Within PET-OMat-S (machine-learned potential), Ge4Ni2TaZr (P4mm, tetragonal) is found to have a V/N of 15.6 Å³/atom.
Within PBEsol, In2Ir2Sr (Fmmm, orthorhombic) is found to have a V/N of 22.0 Å³/atom.
Within PBEsol, AgBiHg3O6 (R-3c, rhombohedral) is found to have a V/N of 15.9 Å³/atom.
Cd2TaPd9 (P4/mmm) was studied in MACE-MPA-0 (machine-learned potential), where its V/N equals 16.2 Å³/atom.
Cs2TaCl4I2 (I4/mmm) was studied in HSE06, where its V/N equals 37.4 Å³/atom.
Within PBEsol, PtPu2 (Pnma, orthorhombic) is found to have a V/N of 23.1 Å³/atom.
Within r2SCAN+D4, LiCdInSe3 (P1) is found to have a V/N of 26.7 Å³/atom.
Within r2SCAN, ordered Ba1.5Sr1.5GeO (R-3m, rhombohedral) is found to have a V/N of 28.3 Å³/atom.
Within SevenNet-l3i5 (machine-learned potential), Mo8Nb (I4/mmm, tetragonal) is found to have a V/N of 16.1 Å³/atom.
Hf2MgZr (P4mm, tetragonal) was studied in r2SCAN, where its V/N equals 22.6 Å³/atom.
Within r2SCAN+rVV10, GaNiZr4 (P4/mcc, tetragonal) is found to have a V/N of 19.2 Å³/atom.
Within PET-OMAD-S (machine-learned potential), Hg2Mg4SSe5 (Cm, monoclinic) is found to have a V/N of 26.4 Å³/atom.